Calculated properties

At the r2SCAN+D3(BJ) level, Li₂GeSe₃ (Cc) shows a calculated min. direct gap of 2.092 eV.
At the HSE03 level, AgScTeS (I2₁2₁2₁) shows a calculated min. direct gap of 2.057 eV.